According to HSE12s, the (100) Al2CuNi3 surface (space group Cmmm) (6.9 Å thick) has a computed bandgap of 0.00 eV.
According to GGA-PBEsol, ZnCd5Se3Te2S (space group Pm) has a ρ of 5.590 g cm⁻³, an average nearest-neighbor distance ⟨d_NN⟩ of 2.574 Å, a unit cell dimension a of 7.470 Å, a lattice constant b of 4.313 Å, a lattice parameter c of 10.62 Å and a ∠(a, c) of the conventional cell of 90.14 deg.